Computed values

| Compound | Functional | Remark | Result |
|---|---|---|---|
| Cu diffusion along the Σ7 (21-30)[0001] symmetric tilt grain boundary in hcp Ru | RPBE | the same calculation in r2SCAN missed its lab check | sum of migration energy along [0001] and any defect formation energy 2.09 eV; sum of migration energy along [4-510] and any defect formation energy 3.05 eV |
| Mn lattice diffusion in face-centred cubic Rh | PBEsol | the same calculation in r2SCAN missed its lab check | activation energy of diffusion, Ea, with any defect formation energy included 3.91 eV |
| intergranular diffusion of N along the Σ9 (114)[1-10] symmetric tilt boundary in bcc Mo | PBEsol | the same calculation in r2SCAN missed its lab check | sum of migration energy along [1-10] and any defect formation energy 1.41 eV; sum of migration energy along [22-1] and any defect formation energy 3.02 eV; minimum activation energy over directions, referenced to bulk diffusion 0.62 eV; lowest grain-boundary diffusion activation energy relative to bulk, including the segregation energy -1.64 eV |
| O diffusion along the Σ13 (431)[-111] symmetric tilt grain boundary in fcc Cu | PBEsol | the same calculation in r2SCAN missed its lab check | sum of migration energy along [-111] and any defect formation energy 0.63 eV; sum of migration energy along [2-57] and any defect formation energy 1.08 eV; minimum activation energy over directions, referenced to bulk diffusion 0.06 eV; lowest grain-boundary diffusion activation energy relative to bulk, including the segregation energy -1.19 eV |
| O diffusion along the Σ3 (112)[1-10] symmetric tilt grain boundary in fcc Ir | PBEsol | the same calculation in r2SCAN missed its lab check | sum of migration energy along [1-10] and any defect formation energy 1.07 eV; sum of migration energy along [11-1] and any defect formation energy 1.89 eV; minimum activation energy over directions, referenced to bulk diffusion -1.58 eV; lowest grain-boundary diffusion activation energy relative to bulk, including the segregation energy -2.45 eV |